Calculated properties

Formula  Space group  Functional  ΔH<sub>f</sub> [eV/atom]
LiNi<sub>2</sub>Si  Fm-3m, No. 225  r²SCAN  -0.48